DFT results

- W3MoSTe7 (#6), two-dimensional (2D) nanosheet, 1 layer: DFT-PBEsol (remark: doubtful) work function φ 3.61 eV
- Sb4S3Te3 (#8), (0 1 0) surface plane, 6.1 Å film: DFT-PBEsol (remark: doubtful) work function φ 4.68 eV
- Pt2GeSi (#11), (0 1 0) surface plane, 3.7 Å film: DFT-PBE work function φ 4.83 eV
- TiSe2, two-dimensional (2D) nanosheet: DFT-PBE work function φ 5.34 eV
- Co2GeSi (#4), (0 0 1) surface plane, 13.7 Å film: DFT-PBE work function φ 4.50 eV
- TiPtSi2 (#31), (1 0 0) surface plane, 6.0 Å film: DFT-PBE work function φ 4.57 eV
- GeSSe, iodine-for-selenium substitution in a sheet, 1 in 12: DFT (LDA) (remark: doubtful) work function φ 6.00 eV
- Co3Pd2, (001) slab, about 8 Å thick ({210} on the underlying cubic axes), with Cu for the outermost Pd: WC work function φ 4.51 eV
- BaNi2As2 (C2/m), (001) surface, 11.7 Å film: DFT-PBEsol work function φ 4.23 eV
- CoPtGeSi (#26), (0 1 0) surface plane, 12.1 Å film: DFT (LDA) work function φ 4.97 eV
- PtCu (#187), (11-20) surface plane, 6.8 Å film: PW91 work function φ 4.60 eV
- NbSnS2Se2 (#8), two-dimensional (2D) nanosheet, 1 layer: r2SCAN+rVV10 (remark: doubtful) work function φ 5.44 eV
- FeNiI4 (P21/m), sheet, 1 layer: DFT (LDA) work function φ 5.36 eV
- CsCl-type CaCd, (1 1 0) surface plane, 13.3 Å film: DFT-PBEsol work function φ 3.25 eV
- AgPb (#221), (1 1 0) surface plane, 15.5 Å film: DFT-PBE work function φ 3.97 eV
- MnCoB4 (#25), (1 1 0) surface plane, 9.4 Å film: DFT (LDA) (remark: doubtful) work function φ 5.41 eV